{"formula": "Zn2As2O7", "sg": "C2/c", "xc": "DFT (r2SCAN)", "average distance from Zn to its 5 nearest neighbors [Å]": 2.030}